Computed values

1. orthorhombic Au3Ca2Si (Pmm2, No. 25): r2SCAN real part of the dielectric constant at a wavelength of 633 nm -2.8, imaginary part of the relative permittivity at 633 nm 10
2. Au2PtAl (P4mm): r2SCAN real part of the dielectric constant at a wavelength of 633 nm -14, imaginary part of the relative permittivity at 633 nm 10
3. orthorhombic AuNb2 (Fmmm, No. 69): r2SCAN real part of the dielectric constant at a wavelength of 633 nm -6.8, imaginary part of the relative permittivity at 633 nm 27
4. SrZn2Ge2 (I4/mmm): r2SCAN real part of the dielectric constant at a wavelength of 633 nm -6.1, imaginary part of the relative permittivity at 633 nm 8.5
5. hexagonal As3Ge3Ti10 (P-62m, No. 189): r2SCAN real part of the dielectric constant at a wavelength of 633 nm 0.94, imaginary part of the relative permittivity at 633 nm 16
6. orthorhombic Nb2SnTa (Ama2, No. 40): r2SCAN real part of the dielectric constant at a wavelength of 633 nm 1.6, imaginary part of the relative permittivity at 633 nm 26
7. orthorhombic In2IrZr (Cmcm, No. 63): r2SCAN real part of the dielectric constant at a wavelength of 633 nm -2.5, imaginary part of the relative permittivity at 633 nm 27
8. CrB-type PtZr: r2SCAN real part of the dielectric constant at a wavelength of 633 nm -1.5, imaginary part of the relative permittivity at 633 nm 17
9. rhombohedral La8P3SSe4 (R-3m, No. 166): r2SCAN+rVV10 real part of the dielectric constant at a wavelength of 633 nm 2.5, imaginary part of the relative permittivity at 633 nm 1.3
10. orthorhombic iron palladium (Pmma, No. 51): r2SCAN real part of the dielectric constant at a wavelength of 633 nm -4.5, imaginary part of the relative permittivity at 633 nm 23
11. triclinic Au4SbSn (P1, No. 1): r2SCAN real part of the dielectric constant at a wavelength of 633 nm -13, imaginary part of the relative permittivity at 633 nm 22
12. tetragonal Pd2YZn4 (P42/mnm, No. 136): r2SCAN real part of the dielectric constant at a wavelength of 633 nm -8.6, imaginary part of the relative permittivity at 633 nm 16
13. tetragonal AlCa2Cu7 (P-4m2, No. 115): r2SCAN real part of the dielectric constant at a wavelength of 633 nm -14, imaginary part of the relative permittivity at 633 nm 8.1
14. Mg2AuGa2 (C2/m): r2SCAN real part of the dielectric constant at a wavelength of 633 nm -3.3, imaginary part of the relative permittivity at 633 nm 28
15. tetragonal BCoSr (P4/nmm, No. 129): r2SCAN+rVV10 real part of the dielectric constant at a wavelength of 633 nm -0.01, imaginary part of the relative permittivity at 633 nm 8.5
16. orthorhombic LaNi4Pd (Cmmm, No. 65): r2SCAN real part of the dielectric constant at a wavelength of 633 nm -4.1, imaginary part of the relative permittivity at 633 nm 23